Computed values

## NH/Ir(100), 1.19 nm² surface supercell
rev-vdW-DF2 results
φ (coverage 13.4 nm⁻²): 4.70 eV
q_Bader per adsorbate (average, 13.4 nm⁻²): -0.47 e

## initially bare Au(100), after adsorbing 0.7 H per nm², 1.34 nm² cell
r²SCAN+rVV10 results
remark: this method missed its lab check on level shifts
electronic work function: 5.13 eV
shift in work function (ΔΦ) caused by the surface modification: 0.00 eV

## hexagonal Al₃Ir in P6₃/mmc, #194, isolated [0001] nanowire with a diameter of 0.82 nm, made, 27 atoms per unit cell, composition Al₂₀Ir₇
RPBE on rescaled r²SCAN geometries results
remark: this method missed its lab check on elements' work functions; partly reconstructed from the ideal cut
workfunction ϕ: 4.23 eV

## TiN(100) slab, initially bare, with S surface coverage of 5.6 atoms per square nanometre, surface unit cell of 0.71 nm²
RPBE//r²SCAN+rVV10 results
remark: a rebuilt layer, which a real surface needn't reach
electronic work function: 5.72 eV
shift in work function (ΔΦ) caused by the surface modification: 3.09 eV

## initially bare Rh(111), after adsorbing 16.1 F per nm², 0.75 nm² cell
r²SCAN+rVV10 results
remark: a rebuilt layer, which a real surface needn't reach; r2SCAN+rVV10's magnetism here may be an artefact; this method missed its lab check on level shifts
electronic work function: 7.52 eV
shift in work function (ΔΦ) caused by the surface modification: 2.28 eV

## initially bare Pd(100), after adsorbing 9.9 Cl per nm², 1.21 nm² cell
r²SCAN+rVV10 results
remark: its electronic state is in doubt; r2SCAN+rVV10's magnetism here may be an artefact; this method missed its lab check on level shifts
electronic work function: 6.34 eV
shift in work function (ΔΦ) caused by the surface modification: 1.21 eV

## NiAl in Pm-3m, free-standing 5.06 nm thick (110) film, 25 atomic layers
PBEsol on rescaled r²SCAN geometries results
remark: this method missed its lab check on elements' work functions
workfunction ϕ: 4.85 eV

## ZrN(100) from a bare start, with 9.5 N per nm² substituted, each by 3 F, surface unit cell of 0.84 nm²
r²SCAN+rVV10 results
remark: a rebuilt layer, which a real surface needn't reach; its electronic state is in doubt
electronic work function: 5.21 eV
shift in work function (ΔΦ) caused by the surface modification: 2.92 eV

## Al(100) surface carrying 12.6 adsorbed bromine atoms per nm², with no termination before adsorption, surface unit cell of 1.27 nm²
rev-vdW-DF2//r²SCAN+rVV10 results
remark: a rebuilt layer, which a real surface needn't reach; r2SCAN+rVV10 missed its lab check on level shifts
electronic work function: 5.49 eV
shift in work function (ΔΦ) caused by the surface modification: 1.05 eV

## Mo(211) surface carrying 6.2 adsorbed bromine atoms per nm², with no termination before adsorption, surface unit cell of 0.97 nm²
r²SCAN+rVV10 results
remark: r2SCAN+rVV10's magnetism here may be an artefact; this method missed its lab check on level shifts
electronic work function: 4.74 eV
shift in work function (ΔΦ) caused by the surface modification: 0.54 eV

## W(110) surface carrying 4.7 adsorbed nitrogen atoms per nm², with no termination before adsorption, surface unit cell of 0.85 nm²
RPBE//r²SCAN+rVV10 results
remark: r2SCAN+rVV10 missed its lab check on level shifts
electronic work function: 4.96 eV
shift in work function (ΔΦ) caused by the surface modification: 0.31 eV

## Ag in Fm-3m, free-standing 2.29 nm diameter [110] nanowire, 69 atoms per repeat
RPBE on rescaled r²SCAN geometries results
remark: this method missed its lab check on elements' work functions
workfunction ϕ: 4.06 eV

## cubic Ta in Im-3m, #229, freestanding 2.96-nm-thick (111)-oriented thin film, 31-atomic-layer-thick film
PBEsol on rescaled r²SCAN geometries results
remark: this method missed its lab check on elements' work functions
workfunction ϕ: 3.90 eV

## CoSi in P213, free-standing 1.75 nm thick (100) film, 32 atomic layers, both faces Co/Si-terminated and cut 0.87 Å above the next Co/Si layer, with 5.2 N atoms/nm² adsorbed in an ordered layer on the top face
RPBE on rescaled r²SCAN geometries results
remark: this method missed its lab check on elements' work functions
(Φ_top + Φ_bottom)/2: 4.68 eV

## initially bare Nb(110), after adsorbing 3.3 O per nm², 0.92 nm² cell
RPBE//r²SCAN+rVV10 results
remark: r2SCAN+rVV10 missed its lab check on level shifts
electronic work function: 4.13 eV
shift in work function (ΔΦ) caused by the surface modification: -0.25 eV

## initially bare NiSi(010), in the setting Pnma, whose b is the shortest axis, after adsorbing 14.2 N per nm², 1.13 nm² cell
rev-vdW-DF2//r²SCAN+rVV10 results
remark: a rebuilt layer, which a real surface needn't reach; the starting surface has a lower form
electronic work function: 5.25 eV
shift in work function (ΔΦ) caused by the surface modification: 0.38 eV

## cubic TaC in Fm-3m, #225, freestanding 0.45-nm-thick (100)-oriented thin film, 2-atomic-layer-thick film
r2SCAN meta-GGA results
remark: this method missed its lab check on elements' work functions
workfunction ϕ: 3.14 eV

## trigonal Ta₂N in P-3m1, #164, freestanding 0.49-nm-thick (0001)-oriented thin film, atomic layers: 3, termination: Ta on N (both surfaces), as-cut outer layer spacing: 1.26 Å
PBEsol on rescaled r²SCAN geometries results
remark: this method missed its lab check on elements' work functions
workfunction ϕ: 4.93 eV

## PdSi in Pnma, free-standing 0.64 nm diameter [100] nanowire, 12 atoms per repeat, as Pd6Si6
PBEsol on rescaled r²SCAN geometries results
remark: this method missed its lab check on elements' work functions; counted from a Fermi level inside its gap
workfunction ϕ: 4.79 eV

## an adlayer of atomic P on Al/Ru-terminated RuAl(110), 1.01 nm² cell
rev-vdW-DF2 results
φ (coverage 7.9 nm⁻²): 5.34 eV
q_Bader per adsorbate (average, 7.9 nm⁻²): -0.32 e
φ (coverage 9.9 nm⁻²): 5.47 eV
q_Bader per adsorbate (average, 9.9 nm⁻²): -0.30 e
φ (coverage 11.8 nm⁻²): 5.10 eV
q_Bader per adsorbate (average, 11.8 nm⁻²): -0.27 e

## tetragonal Al₃Hf in I4/mmm, #139, freestanding 1.17-nm-thick (112)-oriented thin film, D0₂₂ structure, 5 atomic layers
r2SCAN meta-GGA results
remark: this method missed its lab check on elements' work functions
workfunction ϕ: 4.05 eV

## layer of adsorbed NH₂ on the Al/Cu-terminated (001) facet of η2-CuAl (lattice axes ordered b < c < a), 1.23 nm² surface supercell
rev-vdW-DF2 results
remark: the surface itself rearranges
φ (coverage 4.1 nm⁻²): 3.01 eV
q_Bader per adsorbate (average, 4.1 nm⁻²): -0.87 e
φ (coverage 5.7 nm⁻²): 2.62 eV
q_Bader per adsorbate (average, 5.7 nm⁻²): -0.90 e
φ (coverage 8.1 nm⁻²): 2.69 eV
q_Bader per adsorbate (average, 8.1 nm⁻²): -0.85 e